- Ti6FeZn5 (Immm, #71): DFT-r2SCAN g(E_F) 0.55 per eV per atom
- La7Zn3 (C2/m, #12): DFT-r2SCAN elastic tensor component C44 19.3 GPa, elastic tensor component C55 10.6 GPa, elastic tensor component C66 16.8 GPa, elastic tensor component C15 -1.1 GPa, elastic tensor component C25 -2.8 GPa, elastic tensor component C35 -1.3 GPa